compound & symmetry & system & method & remark & substitution energy [eV] \\
\hline
wolframite NbInO$_{4}$ & - & Pt substitutional on In (PtIn), 1 of 8 replaced & DFT (LDA) & doubtful: it includes the strain energy of another functional's geometry & 4.39 \\
AlInCu$_{2}$Pt$_{2}$Ti$_{2}$ & P$\bar{4}$m2 & Hf substitutional on Ti (HfTi) (14-fold site), 1 of 8 replaced & DFT (LDA) & doubtful: it includes the strain energy of another functional's geometry & -0.30 \\
Zr$_{2}$Ni$_{2}$Ge$_{3}$ & P2$_{1}$/m & Mn substitutional on Ni (MnNi), 1 of 8 replaced & DFT-r2SCAN & - & 1.05 \\
Ta$_{2}$MgS$_{4}$ & Imm2 & P substitutional on S (PS) (4-fold site), 1 of 20 replaced & DFT-HSE06 & - & 1.68 \\
Ga$_{2}$TiMg & P4/mmm & Al substitutional on Mg (AlMg), 1 of 8 replaced & r²SCAN+D3(BJ)-ATM & doubtful: it includes the strain energy of another functional's geometry & -0.14 \\
Sn$_{4}$IrRuCa$_{2}$ & Amm2 & Sr substitutional on Ca (SrCa) (next to 3 Ir and 10 Sn), 1 of 8 replaced & DFT-HSE06 & - & 0.22 \\
In2AlP3 & C2221 & Sn substituting for In (site 1 of 2), 1 in 8 & DFT-HSE06 & doubtful: it includes the strain energy of another functional's geometry & 1.54 \\
hcp Mg & P6$_{3}$/mmc & Sn at a substitutional site (SnMg), 1 of 36 replaced & DFT-r2SCAN & doubtful & -0.39 \\
AlGaAg$_{2}$O$_{4}$ & I$\bar{4}$ & Si substitutional on Ga (SiGa), 1 of 4 replaced & DFT-r2SCAN & - & -2.71 \\
Y4PtSe2S & P2/m & Lu substituting for Y (next to 1 Pt, 2 S and 3 Se), 1 in 16 & MACE-MPA-0 (machine-learned potential) & - & 0.19 \\
La5Ru2Sn & Fmmm & Zr substituting for La (4-fold site), 1 in 20 & DFT-r2SCAN & doubtful: it includes the strain energy of another functional's geometry & 0.56 \\
Ge11Si5 & P1 & As substituting for Ge (site 1 of 11), 1 in 44 & DFT (LDA) & doubtful: it includes the strain energy of another functional's geometry & 0.49 \\
Rh2NiZn3 & P-3m1 & Al substituting for Zn (next to 1 Ni, 7 Rh and 6 Zn), 1 in 18 & DFT-HSE06 & - & -1.89 \\
Co$_{8}$Nb$_{3}$Ti & P3m1 & Sn substitutional on Nb (SnNb) (next to 12 Co and 4 Nb), 1 of 9 replaced & DFT-PBEsol & - & 0.20 \\
IrPdGe & P4/nmm & Ru substituting for Ir, 1 in 8 & PET-OMat-S (machine-learned potential) & - & 0.47 \\
Ga$_{2}$S$_{2}$Te & I4$_{1}$md & As substitutional on Te (AsTe), 1 of 6 replaced & PBEsol+D3(BJ) & doubtful: it includes the strain energy of another functional's geometry & 1.41 \\
Zr3Ga5 & Cmcm & Li substituting for Ga (site 1 of 3), 1 in 20 & DFT-r2SCAN & - & 0.64 \\
GaNi$_{7}$As$_{2}$ & I4/mmm & Si substitutional on As (SiAs), 1 of 10 replaced & DFT-r2SCAN & - & -0.46 \\
Y2Rh2In & C2/m & Sc substituting for Y, 1 in 12 & DFT-PBEsol & doubtful: it relaxed to a cell whose proportions differ from the given one's by over 8% & 0.20 \\
AlGaPdRu & Pmmm & Zn substitutional on Ga (ZnGa), 1 of 8 replaced & MACE-MPA-0 (machine-learned potential) & - & 0.31 \\
V$_{4}$SiSb$_{2}$ & C2/c & Ge substitutional on Si (Ge$_{\mathrm{Si}}$), 1 of 4 replaced & DFT-r2SCAN & - & 1.10 \\
BiY$_{6}$P$_{2}$Te$_{3}$ & P$\bar{1}$ & Gd substitutional on Y (GdY) (next to 1 Bi, 2 P and 3 Te), 1 of 18 replaced & DFT-PBEsol & - & -0.05 \\
Rh$_{2}$CaBaGe$_{2}$ & P4mm & Si substitutional on Ge (SiGe) (site 2 of 2), 1 of 8 replaced & AM05 & doubtful: it includes the strain energy of another functional's geometry & -0.29 \\
SnMnMg & P4/nmm & Cd substitutional on Mg (CdMg), 1 of 8 replaced & DFT-r2SCAN & - & 0.51 \\